Simulation summary

We ran DFT (r2SCAN) on BaNiAs2 (space group Cmcm) and found that its CIE L* is 71, its a* (CIELAB colour) is 3, its CIELAB b* is 6 and its chroma in the CIE L*a*b* colour space is 7.
We ran DFT (r2SCAN) on Sc8MgNi2 (space group C2/m) and found that its magnetization M is 0.00 Bohr magnetons per atom.
We ran DFT (r2SCAN) on Ni3CoSe2S2 (space group Cmm2) and found that its magnetization M is 0.19 Bohr magnetons per atom.
We ran DFT (r2SCAN) on monoclinic Li3AlF6 and found that its electron density-of-states effective mass is 0.69 m_e, its N_c at 300 K is 1.4e+19 per cm³, its energy separation between the two lowest conduction bands is 1.13 eV, its valence-band hole effective mass is 43 m_e, its hole DOS mass m_dh is 24 m_e and its effective density of states at the valence band edge at 300 K is 2.9e+21 per cm³.
When Ni3Zn (space group C2/m) is calculated with DFT (r2SCAN), the unscreened free-carrier plasma energy ħω_p is 5.80 eV, the lowest bare plasma energy over all polarisations is 5.55 eV, the energy of the lowest-lying plasmon is 11.18 eV, the −ε′/ε″ (633 nm) is 0.59, the solar-weighted absorptance of an optically thick sample is 31 % and the visible transmittance T_vis at a film thickness of 10 nm is 25 %.
We ran r²SCAN+rVV10 on Fr2NbAt6 (space group I4/mmm) and found that its EFG V_zz (Fr) is -3.41 ×10²¹ V/m², its asymmetry parameter η of the Fr EFG tensor is 0.00, its EFG V_zz (Nb) is 11.3 ×10²¹ V/m², its asymmetry parameter η of the Nb EFG tensor is 0.00, its abs(C_Q) for Nb is 87.1 MHz and its frequency of the uppermost Nb NQR line is 14.5 MHz.
We ran DFT (r2SCAN) on Fe2Rh3Ir4 (space group C2/m) and found that its (ρλ)_max (worst transport axis) is 21.4 ×10⁻¹⁶ Ω m².
When Sc5Mg2Hf (space group I4/mmm) is calculated with DFT (r2SCAN), the width of the photon-energy range with hyperbolic dispersion is 0.00 eV and the ⟨ε_2^inter⟩ (800–2500 nm) is 38.
We ran hybrid DFT (HSE06) on PbCo2V2O8 (space group I4_1cd) and found that its calculated E_g is 3.61 eV.
When CaAu11Al (space group C2/m) is calculated with DFT (r2SCAN), the NN Au–Al separation is 2.59 angstrom, the NN Au–Au separation is 2.75 angstrom and the NN Ca–Au separation is 3.24 angstrom.
We ran DFT (r2SCAN) on La2ZrPt4Ge3 (space group P-4m2) and found that its E_f is -1.05 eV/atom.
We ran DFT (r2SCAN) on MoGaAl4 (space group P6_322) and found that its shear modulus is 102 GPa, its Young's modulus of elasticity is 243 GPa, its Poisson's ratio is 0.19, its density is 5.00 g/cm3, its bulk modulus B is 131 GPa and its universal anisotropy index (5G_V/G_R + K_V/K_R − 6) is 0.04.